First-principles data

We ran r2SCAN+rVV10 on Fe2Co3RuSi2 [P-4m2] and found that its volume per atom is 11.4 Å³ per atom.